First-principles data

Crystal  Symmetry  Functional  Result
Ba2ReO5 (barium rhenium oxide)  Pnma  r2SCAN meta-GGA  bulk modulus 86 GPa
SrZn5 intermetallic  P6/mmm  r2SCAN meta-GGA  density 6.31 g/cm³; energy above competing phases 27 meV/atom; cohesive energy 1.76 eV/atom; states at Fermi level 0.33 per eV per atom